When the aqueous cleavage of the Si-N bond of Si(OH)3-NHSiH3 (a cluster model of silicon nitride) by H2O2 (keeping its O-O bond) (associative pathway, 3 additional explicit waters, etchant concentration 1 mol/L) is calculated with LC-ωPBE-D3(BJ)/SMD//B3LYP-D4 (remark: this method missed its lab check; the change with temperature is unreliable; ωB97M-V's Si-N barriers are far below those from measured etch rates), the log10 of the Eyring rate per bond in s⁻¹ (80 °C, 1 mol/L of etchant) is -2.2. When the cleavage of the germanium–hydrogen bond by aqueous F⁻ in germanium modeled as a GeH$_2$(GeH$_3$)–H cluster (reactants plus 3 explicit H2O, etchant conc. 1 M, direct non-adduct route) is calculated with DLPNO-CCSD(T)/CBS//B3LYP-D4 plus ωB97M-V/SMD solvation (remark: this method missed its lab check; the change with temperature is unreliable; ωB97M-V's barriers for Ge and SiGe are far above those from measured etch rates), the log10 of the Eyring rate per bond in s⁻¹ (80 °C, 1 mol/L of etchant) is -17.0. We ran LC-ωPBE-D3(BJ)/SMD//B3LYP-D4 on silicon–carbon bond cleavage by HF under aqueous conditions for SiC or SiCO modeled as the cluster Si(CH$_2$SiH$_3$)$_2$(OH)-CH$_2$SiH$_3$ (dissociative mechanism, 3 additional explicit waters, etchant concentration 1 mol/L) (remark: this method missed its lab check; the change with temperature is unreliable) and found that its log10 of the Eyring rate per bond in s⁻¹ (80 °C, 1 mol/L of etchant) is -11.0. When Ge–Sn bond cleavage in GeF$_3$-SnH$_3$ (a cluster model of GeSn) by F⁻ in aqueous solution (associative pathway, 3 additional explicit waters, etchant concentration 1 mol/L) is calculated with ωB97M-V/C-PCM//B3LYP-D4 (remark: this method missed its lab check; the change with temperature is unreliable), the log10 of the Eyring rate per bond in s⁻¹ (80 °C, 1 mol/L of etchant) is -2.6. When peracetic acid oxidation of the Si-H bond of Si(OH)$_3$-H in water (3 extra explicit H2O, [etchant] = 1 M, multistep oxidation pathway) is calculated with ωB97M-V/C-PCM//B3LYP-D4 (remark: this method missed its lab check; the change with temperature is unreliable; probably too high, as this functional overestimates saddles with a long O-O bond), the log10 of the Eyring rate per bond in s⁻¹ (80 °C, 1 mol/L of etchant) is -5.1. We ran ωB97M-V/C-PCM//B3LYP-D4 on H$_3$O⁺-mediated Ti–O bond hydrolysis in Ti(OH)$_2$F–OTi(OH)$_3$ (TiO$_2$ cluster model) in aqueous solution (explicit solvation by 3 extra waters, 1 molar etchant, hydrolytic mechanism) (remark: this method missed its lab check; the change with temperature is unreliable; the metal has fewer neighbors than in many solids, so may react far more easily than its film; the metal may hold too few waters; ωB97M-V's barriers on metals are below measured ones; forms with a further bridge, which can be much lower, were left out) and found that its log10 of the Eyring rate per bond in s⁻¹ (80 °C, 1 mol/L of etchant) is 6.4 and its log10 of the Eyring rate per bond in s⁻¹ (160 °C, 1 mol/L of etchant) is 5.5. When the Si–O bond-breaking reaction in the etching of SiO$_2$ by aqueous HF$_2$⁻ with NH$_4$⁺, modeled by the SiF$_3$-OSi(OH)$_3$ cluster (3 extra explicit H2O, [preassociated etchant] = 1 M, associative mechanism) is calculated with PBE0-D3(BJ)/SMD//B3LYP-D4 (remark: this method missed its lab check; the change with temperature is unreliable), the log10 of the Eyring rate per bond in s⁻¹ (80 °C, 1 mol/L of preassociated etchant) is 8.7. We ran ωB97M-V/C-PCM//B3LYP-D4 on Si-N hydrolysis in Si(NH$_2$)$_3$-N(SiH$_3$)$_2$ (SiN cluster model, aqueous, F⁻-assisted) (associative pathway, 3 additional explicit waters, etchant concentration 1 mol/L) (remark: this method missed its lab check; the change with temperature is unreliable; ωB97M-V's Si-N barriers are far below those from measured etch rates) and found that its log10 of the Eyring rate per bond in s⁻¹ (80 °C, 1 mol/L of etchant) is -4.4. We ran ωB97M-V/C-PCM//B3LYP-D4 on the aqueous oxidation of the Si-C bond of Si(OH)3-CH3 (a cluster model of a low-k organosilicate) by H2O2 with F⁻ (3 extra waters included explicitly, relative to the preassociated etchant at 1 M, multistep oxidation path) (remark: this method missed its lab check; the change with temperature is unreliable; probably too high, as this functional overestimates saddles with a long O-O bond) and found that its log10 of the Eyring rate per bond in s⁻¹ (80 °C, 1 mol/L of preassociated etchant) is -11.7. When aqueous-phase scission of the aluminum–nitrogen bond in Al(OH)$_2$(H$_2$O)-NHAl(OH)$_2$(H$_2$O) (a molecular model for AlN) by HCl (route starting with metal binding of the new group, in 1 M pre-associated etchant with 3 extra explicit solvent waters) is calculated with ωB97M-V/C-PCM//B3LYP-D4 (remark: this method missed its lab check; the change with temperature is unreliable; the metal has fewer neighbors than in many solids, so may react far more easily than its film; the metal may hold too few waters; ωB97M-V's barriers on metals are below measured ones; forms with a further bridge, which can be much lower, were left out), the log10 of the Eyring rate per bond in s⁻¹ (80 °C, 1 mol/L of preassociated etchant) is 6.7. We ran r2SCAN-D4/SMD//B3LYP-D4 on the aqueous cleavage of the Si-O bond of Si(OH)3-OAl(OH)3⁻ (a cluster model of a silicate of Al) by F⁻ (3 further explicit waters, etchant at 1 mol/L, associative path) (remark: this method missed its lab check; the change with temperature is unreliable; continuum solvation is poor at so high a charge; the metal has fewer neighbors than in many solids, so may react far more easily than its film; the metal may hold too few waters; forms with a further bridge, which can be much lower, were left out) and found that its log10 of the Eyring rate per bond in s⁻¹ (80 °C, 1 mol/L of etchant) is -1.9. When the aqueous cleavage of the Si-O bond of SiF3-OSiH3 (a cluster model of SiO2) by water (helped by F⁻) (3 further explicit waters, etchant at 1 mol/L, associative path) is calculated with DLPNO-CCSD(T)/CBS//B3LYP-D4 plus ωB97M-V/SMD solvation (remark: this method missed its lab check; the change with temperature is unreliable), the log10 of the Eyring rate per bond in s⁻¹ (80 °C, 1 mol/L of etchant) is 3.1. We ran PBE0-D3(BJ)/SMD//B3LYP-D4 on hydrolytic Si–O scission aided by HF(aq) in the Si(OSiH$_3$)$_2$(CH$_3$)-OSiH$_3$ cluster representing a low-k SiCOH dielectric (reactants plus 3 explicit H2O, etchant conc. 1 M, direct non-adduct route) (remark: this method missed its lab check; the change with temperature is unreliable) and found that its log10 of the Eyring rate per bond in s⁻¹ (80 °C, 1 mol/L of etchant) is -4.2. We ran DLPNO-CCSD(T)/CBS//B3LYP-D4 plus ωB97M-V/SMD solvation on the breaking in water of the silicon–oxygen bond of Si(OH)$_2$F-OSiH$_3$, a cluster mimicking SiO$_2$, by NH$_2$OH binding through its own oxygen (associative pathway, 3 additional explicit waters, etchant concentration 1 mol/L) (remark: this method missed its lab check; the change with temperature is unreliable) and found that its log10 of the Eyring rate per bond in s⁻¹ (80 °C, 1 mol/L of etchant) is -0.8. We ran r2SCAN-D4/SMD//B3LYP-D4 on Ta–O bond cleavage in TaO(OH)$_2$-OTaO(OH)$_2$ (a cluster model of Ta$_2$O$_5$) by Cl⁻ in aqueous solution (pathway with the entering group first bound to the metal, at 1 M etchant with 3 more explicit waters) (remark: this method missed its lab check; the change with temperature is unreliable; the metal has fewer neighbors than in many solids, so may react far more easily than its film; the metal may hold too few waters; ωB97M-V's barriers on metals are below measured ones; forms with a further bridge, which can be much lower, were left out) and found that its log10 of the Eyring rate per bond in s⁻¹ (80 °C, 1 mol/L of etchant) is 3.5. When the solution-phase oxidation by HO$_2$⁻ of the Si–Si linkage in SiH$_2$(OH)–SiH$_2$OH (a cluster mimicking silicon, with water as solvent) (3 extra explicit H2O, [etchant] = 1 M, multistep oxidation pathway) is calculated with LC-ωPBE-D3(BJ)/SMD//B3LYP-D4 (remark: this method missed its lab check; the change with temperature is unreliable), the log10 of the Eyring rate per bond in s⁻¹ (80 °C, 1 mol/L of etchant) is 4.2. We ran ωB97M-V/C-PCM//B3LYP-D4 on the aqueous oxidation of the Ge-H bond of Ge(SiH3)F2-H (a cluster model of SiGe) by peracetic acid (3 further explicit waters, etchant at 1 mol/L, multistep oxidation) (remark: this method missed its lab check; the change with temperature is unreliable; probably too high, as this functional overestimates saddles with a long O-O bond; ωB97M-V's barriers for Ge and SiGe are far above those from measured etch rates) and found that its log10 of the Eyring rate per bond in s⁻¹ (80 °C, 1 mol/L of etchant) is -8.9. When the combined attack of HF and H$_3$O⁺ on a Sn(OH)$_3$-OSn(OH)$_3$ cluster representing SnO$_2$ with Sn–O bond rupture in aqueous medium (route starting with metal binding of the new group, in 1 M pre-associated etchant with 3 extra explicit solvent waters) is calculated with ωB97M-V/C-PCM//B3LYP-D4 (remark: this method missed its lab check; the change with temperature is unreliable; the metal has fewer neighbors than in many solids, so may react far more easily than its film; the metal may hold too few waters; ωB97M-V's barriers on metals are below measured ones; forms with a further bridge, which can be much lower, were left out), the log10 of the Eyring rate per bond in s⁻¹ (80 °C, 1 mol/L of preassociated etchant) is 6.0. We ran LC-ωPBE-D3(BJ)/SMD//B3LYP-D4 on Si(NH$_2$)$_3$–CH$_2$SiH$_3$ + H2O (aqueous Si–C cleavage, SiCN cluster model) (3 additional explicit water molecules, pure water, associative mechanism) (remark: this method missed its lab check; the change with temperature is unreliable; probably overstates the barrier, as another protonated group would leave first) and found that its log10 of the Eyring rate per bond in s⁻¹ (80 °C, in pure water) is -8.8 and its log10 of the Eyring rate per bond in s⁻¹ (160 °C, in pure water) is -5.0. When the aqueous Si–Ge oxidation reaction between H$_2$O$_2$ and the SiH$_2$(GeH$_3$)–GeH$_3$ molecular cluster model of SiGe (3 extra explicit H2O, [etchant] = 1 M, multistep oxidation pathway) is calculated with DLPNO-CCSD(T)/CBS//B3LYP-D4 plus ωB97M-V/SMD solvation (remark: this method missed its lab check; the change with temperature is unreliable; ωB97M-V's barriers for Ge and SiGe are far above those from measured etch rates), the log10 of the Eyring rate per bond in s⁻¹ (80 °C, 1 mol/L of etchant) is -8.2. We ran ωB97M-V/C-PCM//B3LYP-D4 on the Si-N bond-breaking reaction in wet etching of silicon nitride by aqueous F⁻ (cluster model Si(OH)$_3$-NH$_2$) (1 further explicit water, etchant at 1 mol/L, associative path) (remark: this method missed its lab check; the change with temperature is unreliable; with so few waters the separated reactants lie too high, so the etchant seems too reactive; ωB97M-V's Si-N barriers are far below those from measured etch rates) and found that its log10 of the Eyring rate per bond in s⁻¹ (80 °C, 1 mol/L of etchant) is 8.0. We ran DLPNO-CCSD(T)/CBS//B3LYP-D4 plus ωB97M-V/SMD solvation on the aqueous cleavage of the Si-H bond of Si(SiH3)3-H (a cluster model of silicon) by two HF (adduct-free direct pathway, 1 M etchant as a preformed complex, 3 added explicit waters) (remark: this method missed its lab check; the change with temperature is unreliable) and found that its log10 of the Eyring rate per bond in s⁻¹ (80 °C, 1 mol/L of preassociated etchant) is -6.1. When aqueous-phase scission of the scandium–oxygen bond in Sc(OH)$_2$(H$_2$O)-OSc(OH)$_2$(H$_2$O) (a molecular model for Sc$_2$O$_3$) by HCl (route starting with metal binding of the new group, in 1 M pre-associated etchant with 3 extra explicit solvent waters) is calculated with r2SCAN-D4/SMD//B3LYP-D4 (remark: this method missed its lab check; the change with temperature is unreliable; the metal has fewer neighbors than in many solids, so may react far more easily than its film; the metal may hold too few waters; ωB97M-V's barriers on metals are below measured ones; forms with a further bridge, which can be much lower, were left out), the log10 of the Eyring rate per bond in s⁻¹ (80 °C, 1 mol/L of preassociated etchant) is 4.0. We ran LC-ωPBE-D3(BJ)/SMD//B3LYP-D4 on the aqueous oxidation of the Si-H bond of Si-H at a corner of a ten-atom cage cut from silicon and capped with H, as on a (111) face (a cluster model of silicon) by peracetic acid (+3 explicit H2O, 1 M etchant, 1-step oxidation) (remark: this method missed its lab check; the change with temperature is unreliable; B3LYP-D4 and ωB97M-V disagree, so the saddle may be misplaced) and found that its log10 of the Eyring rate per bond in s⁻¹ (80 °C, 1 mol/L of etchant) is -11.7.